DFT results

LaYIrZn in #216, Ba<sub>La</sub>, 1 out of 8 / DFT-r2SCAN / density of states within about 0.4 eV of the Fermi level 0.549 states/eV per atom
YFeC in #131, neutral Vac<sub>C</sub>, 24-site supercell / DFT-r2SCAN / spin polarisation near the Fermi level -43.28 % / largest spin moment on one atom 2.754 μB
InSbSe<sub>3</sub>, Pb<sub>In</sub> in a sheet, with 25% lead / DFT-HSE06 / calculated gap between filled and empty levels 0.000 eV
RhZn<sub>2</sub>Ga in #194, (0001) surface, thickness t = 15.8 Å / optB88-vdW / density of states within about 0.2 eV of the Fermi level 0.468 states/eV per atom
SnZnO<sub>2</sub> in #6, (010) surface, thickness t = 11.9 Å / HSE03 / calculated smallest direct gap 1.920 eV
Ba2MgAg2 in P4/mbm, neutral Ag interstitial, 30-atom cell, from the pure elements / DFT-HSE06 (remark: doubtful: it includes the strain energy of another functional's geometry) / formation energy 0.33 eV
V<sub>3</sub>S<sub>4</sub> in #176, Cl<sub>S</sub> (4-fold site), 1 out of 16 / DFT-PBEsol / density of states within about 0.4 eV of the Fermi level 0.537 states/eV per atom
ZrPd9Sb2 in P4/mmm, neutral Zr-on-Sb antisite, 24-atom cell / DFT-r2SCAN / mean outward shift of the defect site's first shell of neighbours -0.021 Å / largest shift of a host atom 0.088 Å
BaSrCaFeO<sub>6</sub> in #216, Sc<sub>Ca</sub>, 1 out of 4 / PBEsol+DMFT / largest lasting moment of a d shell in the paramagnet 2.698 μB / largest instantaneous moment of a d shell 3.007 μB
La<sub>3</sub>Au<sub>2</sub>Si<sub>4</sub> in #12, (010) surface, thickness t = 4.2 Å / optB88-vdW / density of states within about 0.2 eV of the Fermi level 0.512 states/eV per atom
Fe<sub>3</sub>Co<sub>4</sub> in #166, neutral Vac<sub>Fe</sub> (next to 7 Co and 1 Fe), 28-site supercell / HISS / density of states within about 0.4 eV of the Fermi level 0.168 states/eV per atom / spin polarisation near the Fermi level 8.80 % / net spin moment of the cell 63.38 μB / largest spin moment on one atom 3.347 μB
TiCoPdGa in #216, Hg<sub>Ga</sub>, 1 out of 8 / PET-OMat-S (machine-learned potential) / substitution energy 1.37 eV
Sr<sub>2</sub>CoTeO<sub>6</sub> in #14 / PBEsol+DMFT / largest lasting moment of a d shell in the paramagnet 2.838 μB / largest instantaneous moment of a d shell 2.869 μB
Ba2Au3Ga4Ge in C222, Cd substituting for Ga (site 2 of 3), 1 in 12 / MS-PBEl (remark: doubtful: it includes the strain energy of another functional's geometry) / substitution energy 0.41 eV
MoFe<sub>2</sub>Co<sub>2</sub> in #2 / SOGGA / net magnetic moment 1.49 μB/atom
RhSi<sub>2</sub> in #12, Ni<sub>Rh</sub>, 1 out of 12 / DFT-PBEsol / lattice constant a 5.565 Å / lattice constant b 10.99 Å / lattice constant c 5.566 Å / mean distance from the doped site to its 9 nearest neighbours 2.427 Å / change in volume per atom -0.941 %
Nb<sub>2</sub>V<sub>3</sub>Ru<sub>3</sub> in #65 / DFT-r2SCAN / density 9.174 g/cm³ / mean distance to the nearest neighbour 2.648 Å / lattice constant a 6.168 Å / lattice constant b 8.669 Å / lattice constant c 4.346 Å / mean distance from V to its 8 nearest neighbours 2.657 Å
La<sub>3</sub>SiC<sub>2</sub>O<sub>9</sub>F<sub>3</sub> in #38 / SevenNet-l3i5 (machine-learned potential) (remark: doubtful: the cell and its end members may not have kept one structure) / energy of mixing from LaCO3F and LaSiO3F in the P-62m structure 6.389 meV/atom
WMo<sub>3</sub>Se<sub>7</sub>Te in #6, neutral Vac<sub>Mo</sub> (next to 4 Se and 2 Te), 24-site supercell / DFT-r2SCAN / calculated gap between filled and empty levels 0.000 eV
RbCaF3 in P4/mbm / DFT-PBEsol (remark: doubtful) / hole mass (harmonic mean over directions) 4.178 m_e
Ag6Cu5Al in Amm2, neutral Cu vacancy (next to 7 Ag and 5 Cu), 36-atom cell / DFT-r2SCAN / density of states within about 0.4 eV of the Fermi level 0.298 states/eV per atom
MgTi<sub>3</sub>O<sub>6</sub> in #148 / r2SCAN+rVV10 (remark: doubtful: the gap is so narrow that the bands may be inverted) / mean electron effective mass 1.44 m_e
Ti3Co2 in P4/mmm / DFT-PBEsol / volume 13.4 Å³/atom
MgPt<sub>5</sub>Zn<sub>4</sub> in #123 / DFT (LDA) / density of states within about 0.2 eV of the Fermi level 0.213 states/eV per atom